substitutional Ni on the Ta site 3.3 Å below the N-terminated ε-TaN(10-11) surface
functional: RPBE on rescaled rev-vdW-DF2 geometries
remark: the same calculation in rev-vdW-DF2 missed its lab check on pure metals
substitution energy E<sub>sub</sub> (Ni from FM bulk Ni, Ta to bulk Ta): 2.99 eV

Mo in place of one Si atom 4.6 Å below the Si/Ti-terminated C54-TiSi2(131) surface, axes a < b < c
functional: rev-vdW-DF2
remark: this method missed its lab check on pure metals
substitution energy of Mo for Si relative to bulk Mo and bulk Si: 1.69 eV

scandium incorporated at one Si lattice site 2.5 Å beneath the Si-terminated (112) surface of MoSi<sub>2</sub> (tetragonal)
functional: RPBE on rescaled rev-vdW-DF2 geometries
remark: the same calculation in rev-vdW-DF2 missed its lab check on pure metals
substitution energy of Sc for Si relative to bulk Sc and bulk Si: 0.83 eV
E<sub>seg</sub> (vs. equivalent site 4.4 Å deep, negative when this site is preferred): -0.16 eV